DFT results

DFT (r2SCAN) predicts that an O atom (bonded to 1 In, 2 Ga and 1 Zn; 2.68 Å from the defect) at an O vacancy holding one H (charge +1; as H on metal; the missing O was bonded to 2 In and 2 Zn; nearest metals Zn at 1.7 Å, Zn at 2.0 Å, In at 2.1 Å, In at 3.0 Å and In at 3.5 Å) in amorphous InGaZnO4 (cooled at 270 K/ps) (remark: not checked against measurements; a learned potential made the glass; without the cell's charged background, about 0.2 eV higher per unit of positive charge; with the core hole its sign may differ) has an initial-state ΔBE(O 1s) vs. the O mean in the defect-free film of 0.31 eV and an O 1s binding energy shift without final-state effects, relative to the same atom in the absence of the defect of 0.22 eV.